First-principles data

At the r²SCAN level, orthorhombic intermetallic Ru5PdAl6 (Immm, No. 71) shows a stiffness matrix element C44 of 128 GPa, a stiffness matrix element C55 of 112 GPa and a stiffness matrix element C66 of 122 GPa.
At the r2SCAN+rVV10 shifted to the HSE06 gap level, monoclinic Rb2HoTmSe4 (rubidium holmium thulium selenide) (P2/m, No. 10) (remark: 4f levels left out) shows a computed absorption onset energy minus bandgap of 0.82 eV, a direct optical absorption onset E_onset at 10 μm⁻¹ of 3.62 eV, a direct optical absorption coefficient α at λ = 589 nm of 0.00 per μm and an ideal solar cell efficiency for a 0.5 μm thick absorber with direct absorption only of 0.9 %.
At the r²SCAN level, orthorhombic intermetallic CrFe3 (Cmmm, No. 65) shows an imaginary part of the interband dielectric function at 3 eV of 22 and an imaginary part of the interband dielectric function at 5 eV of 6.8.
At the r²SCAN level, tetragonal intermetallic MgIn4Ga4 (I4/mmm, No. 139) shows an ε′(633 nm) of -48 and an absorptive part ε2 of the complex permittivity for 633 nm light of 19.
According to r²SCAN, tetragonal intermetallic La3Mg2 (I4/mmm, No. 139) has a plasma energy ħω_p of 2.55 eV, a square root of the mean-square Fermi velocity of 3.07 ×10⁵ m/s, a ρ·λ of 25.1 ×10⁻¹⁶ Ω m², an ωp,min of 0.94 eV, a Drude plasma energy (maximum over directions) of 3.06 eV and a product of resistivity and electron mean free path along the most favourable axis of 18.1 ×10⁻¹⁶ Ω m².
According to r2SCAN+rVV10, monoclinic C8H2ClIN2S2Se2 (Pc, No. 7) has an electron DOS mass mde of 7.1 m_0, a CB effective density of states at 300 K of 4.7e+20 per cm³, an energy separation between the two lowest conduction bands of 0.00 eV, a valence-band hole effective mass of 4.6 m_0, a hole density-of-states effective mass of 4.6 m_0 and a VB effective density of states at 300 K of 2.5e+20 per cm³.
According to r²SCAN, cubic intermetallic Sr3Pd4Ga4 (I-43m, No. 217) has a 450 nm reflectance of 50 %, a 550 nm reflectance of 42 %, a 633 nm reflectance of 65 % and a 650 nm reflectance of 67 %.
According to r2SCAN+rVV10, tetragonal CaLa4Te5 (calcium lanthanum telluride) (I4/mmm, No. 139) has a 450 nm reflectance of 15 %, a 550 nm reflectance of 14 %, a 633 nm reflectance of 20 % and a 650 nm reflectance of 20 %.